DFT results

With r²SCAN, we obtain for CaIn3Sn [Cmcm] a Bader partial charge averaged over Ca sites of 1.36 e, a Bader partial charge averaged over In sites of -0.17 e and a Bader partial charge averaged over Sn sites of -0.86 e. With r2SCAN+rVV10, we obtain for K2NbI2Br4 [C2/m] a Bader partial charge averaged over K sites of 0.87 e, a Bader partial charge averaged over Nb sites of 1.87 e, a Bader partial charge averaged over I sites of -0.56 e and a Bader partial charge averaged over Br sites of -0.62 e. With r²SCAN, we obtain for NaSiON [Pca21] a Bader partial charge averaged over Na sites of 0.87 e, a Bader partial charge averaged over Si sites of 3.22 e, a Bader partial charge averaged over O sites of -1.67 e and a Bader partial charge averaged over N sites of -2.43 e. With r2SCAN+rVV10, we obtain for ordered W0.5Mo0.5SeS [P-3m1] a Bader partial charge averaged over W sites of 1.48 e, a Bader partial charge averaged over Mo sites of 1.03 e, a Bader partial charge averaged over Se sites of -0.51 e and a Bader partial charge averaged over S sites of -0.74 e. Calculations on YMgPt4Al2 [R-3m] with r²SCAN yield a Bader partial charge averaged over Y sites of 1.87 e, a Bader partial charge averaged over Mg sites of 1.63 e, a Bader partial charge averaged over Pt sites of -1.89 e and a Bader partial charge averaged over Al sites of 2.03 e. With r²SCAN, we obtain for CoNi7Pt4 [P-1] a Bader partial charge averaged over Co sites of 0.45 e, a Bader partial charge averaged over Ni sites of 0.24 e and a Bader partial charge averaged over Pt sites of -0.53 e. Calculations on NaMnInCl6 [P42nm] with r2SCAN+U+rVV10 yield a Bader partial charge averaged over Na sites of 0.88 e, a Bader partial charge averaged over Mn sites of 1.48 e, a Bader partial charge averaged over In sites of 1.77 e and a Bader partial charge averaged over Cl sites of -0.69 e. Calculations on Zn3BeSe4 [P-43m] with r²SCAN yield a Bader partial charge averaged over Zn sites of 0.83 e, a Bader partial charge averaged over Be sites of 1.64 e and a Bader partial charge averaged over Se sites of -1.03 e. Calculations on Sr2PdTiO6 [I4/m] with r²SCAN yield a Bader partial charge averaged over Sr sites of 1.63 e, a Bader partial charge averaged over Pd sites of 1.55 e, a Bader partial charge averaged over Ti sites of 2.31 e and a Bader partial charge averaged over O sites of -1.19 e. With r²SCAN, we obtain for LiLaGe2 [Pnma] a Bader partial charge averaged over Li sites of 0.85 e, a Bader partial charge averaged over La sites of 1.45 e and a Bader partial charge averaged over Ge sites of -1.15 e. With r²SCAN, we obtain for WPd8 [I4/mmm] a Bader partial charge averaged over W sites of 1.28 e and a Bader partial charge averaged over Pd sites of -0.16 e. With r2SCAN+rVV10, we obtain for ZnPt(NH3)4(C2O4)2·4H2O [Immm] a Bader partial charge averaged over N sites of -1.11 e, a Bader partial charge averaged over H sites of 0.53 e, a Bader partial charge averaged over Zn sites of 1.44 e, a Bader partial charge averaged over Pt sites of 0.71 e, a Bader partial charge averaged over C sites of 1.74 e and a Bader partial charge averaged over O sites of -1.28 e. With r2SCAN+U, we obtain for CuHg(SeO3)2 [P21/c] a Bader partial charge averaged over Cu sites of 1.27 e, a Bader partial charge averaged over Hg sites of 1.18 e, a Bader partial charge averaged over Se sites of 2.06 e and a Bader partial charge averaged over O sites of -1.10 e. Calculations on Yb(HF)(BF4)2F [P21/m] with r²SCAN yield a Bader partial charge averaged over Yb sites of 2.44 e, a Bader partial charge averaged over B sites of 2.53 e, a Bader partial charge averaged over H sites of 0.76 e and a Bader partial charge averaged over F sites of -0.83 e. Calculations on CuAu12Zn3 [P4/mmm] with r²SCAN yield a Bader partial charge averaged over Cu sites of 0.41 e, a Bader partial charge averaged over Au sites of -0.21 e and a Bader partial charge averaged over Zn sites of 0.70 e. With r2SCAN+rVV10, we obtain for Tl3La3NpS8 [R-3m] a Bader partial charge averaged over Tl sites of 0.61 e, a Bader partial charge averaged over La sites of 1.92 e, a Bader partial charge averaged over Np sites of 2.04 e and a Bader partial charge averaged over S sites of -1.20 e.